First-principles data

Compound; Symmetry; System; Theory; Remark; Relative change in theoretical shear strength compared with the undoped material [%]
aluminum nitride; P6₃mc, hexagonal; ordered B-for-Al substitution (1 per 6 Al sites), wurtzite-type, uncharged Al₅BN₆ cell in space group P31m, under pure shear stress along [-12-10] on (10-10), remaining stresses relaxed; DFT (r2SCAN); "not checked against measurements; earlier instabilities weren't tested"; 3.1